Y2FeAlC (P4/mmm) was studied in DFT (r2SCAN), where its volume scaling exponent of the magnetic moment equals 1.07 and its bulk modulus of elasticity equals 91.6 GPa.

Within DFT (r2SCAN), YS2 (C2/m) is found to have an energy separation between the two highest valence bands of 0.00 eV.

Within DFT (r2SCAN), trigonal SrPtWO6 (P312, #149) is found to have a shear modulus of 40.9 GPa, a Young modulus of 108 GPa, a Poisson's ratio (μ) of 0.33, a density of 7.34 g/cm³, a bulk modulus of elasticity of 93.9 GPa and a Ranganathan–Ostoja-Starzewski anisotropy index of 0.75.

Within DFT (r2SCAN), tetragonal Ba2Au3GaSn4 (P-4m2, #115) is found to have a product of resistivity and electron mean free path along the least favourable axis of 47.5 ×10⁻¹⁶ Ω m².

Within DFT (r2SCAN), rhombohedral CoPdPt2 (R-3m, #166) is found to have a Co 3d orbital occupancy per atom of 7.6, a centre of gravity of the occupied Co 3d states with respect to the Fermi energy of -2.69 eV, a Pd 4d orbital occupancy per atom of 9.3, a centre of gravity of the occupied Pd 4d states with respect to the Fermi energy of -2.54 eV, a Pt 5d orbital occupancy per atom of 9.0 and a centre of gravity of the occupied Pt 5d states with respect to the Fermi energy of -3.63 eV.

monoclinic C16H16CuN2S4 (P21/c, #14) was studied in r²SCAN+rVV10, where its average net Bader charge per N atom equals -1.31 e, its average net Bader charge per H atom equals 0.07 e, its average net Bader charge per Cu atom equals 0.70 e, its average net Bader charge per C atom equals 0.08 e and its average net Bader charge per S atom equals -0.12 e.

Within DFT (r2SCAN), rhombohedral La3Pd2Pt7 (R-3m, #166) is found to have an unscreened Drude ħω_p of 3.01 eV, a lowest bare plasma energy over all polarisations of 2.35 eV, a localized surface plasmon resonance quality factor −ε1/ε2 at 633 nm of 0.13, a solar absorptance of an opaque sample of 41 %, a fraction of daylight transmitted by a 10-nm-thick film of 21 % and a spectral width of the hyperbolic regime of 0.00 eV.

Within hybrid DFT (HSE06), monoclinic PoCl3F (C2/m, #12) is found to have a calculated min. direct gap of 3.96 eV, a calculated SOC-corrected band gap of 3.24 eV and a calculated minimum direct band gap with spin-orbit coupling of 3.26 eV.